Ta₄CuGa (space group I422) by TM (remark: doubtful: it includes the strain energy of another functional's geometry) → ΔEf -0.16 eV per atom
InAsSnS (space group R3m), on the lattice of InSbSnS by r²SCAN → mean nearest-neighbour distance 2.686 angstrom, mean distance d_avg of the 4 nearest atoms from the As site 2.825 angstrom
YPt₂Ga₃ (space group P6/mmm) by HSEsol → density of electronic states g(E) within roughly 0.2 eV on either side of the Fermi level 0.290 states/eV per atom
V₂TiWS₈ (space group Pmm2) by vdW-DF2 → net magnetization 0.13 Bohr magnetons per atom
BaInAlTe₄ (space group P4/nbm) by rev-vdW-DF2 → V/N 37.0 Å3/atom
Ir₄N (space group Pm3̄m) by mBEEF → computed E_gap 0.00 eV
Ta4W (space group R-3m), -3% uniaxial strain along [11-20] by r²SCAN → density of electronic states g(E) within roughly 0.2 eV on either side of the Fermi level 1.009 states/eV per atom, uniaxial tensile stress (negative in compression) -5.574 GPa
Cu₂SiS₂Te (space group Imm2), at 16 GPa by r²SCAN → V/N 17.3 Å3/atom
ZrPt2S5Se (space group P3m1), on the lattice of TiPt2S5Se by r2SCAN+D3(BJ) → lowest Γ-point phonon frequency excluding acoustic modes (imaginary reported as negative) 30.80 cm⁻¹
SrRu2O6 (space group P-31m), +0.8% biaxial strain in the (10-10) plane by HISS (remark: doubtful: the cells may differ in a second way, such as a distortion that only some of them made, so their differences needn't come from the stated change) → strain-induced change in total energy -51.94 meV per atom, direction-averaged in-plane stress σip (positive for tension) -0.905 GPa
Mg₂PtAg (space group P4/mmm) by PET-MAD-S 1.6 (machine-learned potential) (remark: without LO-TO splitting) → top zone-centre optical mode 282 cm⁻¹
KHg2AlS4 (space group I222) by GGA-PBEsol (remark: without LO-TO splitting) → top zone-centre optical mode 429 cm⁻¹
Ba₂ZnCu (space group P4/mmm) by r²SCAN → ρλ along the c-axis 11.97 10⁻¹⁶ Ω m²
half-Heusler TiIrAs, at 2 GPa by HSE06 → computed direct gap Eg,dir 1.741 eV
AgCuIn2Te4 (space group I-42m), +1% biaxial strain in the (001) plane by LDA → computed E_gap 0.00 eV
CaSc₂TiO₆ (space group R3̄) by HSE06 → ΔEf -3.44 eV per atom